DFT results

a-SiO2 surface with OH coverage of 4.1 nm⁻², etch step (*O)SiF3 + SF4(g) → *OSF3 + SiF4(g) (SF4 breaking the last Si-O back bond; once the site has reacted with 2 HF), at the silicon atom originally bound to fluorine at 1.56, 1.57 and 1.57 Å and to oxygen at 1.60 Å, with the 1.60 Å bond being cleaved, 1.45 nm² slab model by HSE06-D3(BJ)//r2SCAN+rVV10 with a CCSD(T) cluster correction (remark: r2SCAN+rVV10 missed its lab check on barriers; a better way to the gas may need less; one patch of a glass that a learned potential made; one site of one small amorphous model; the surface is metastable, as it has a lower form) => overall E_a (max. rise from any state to a later one, incl. desorption) 0.74 eV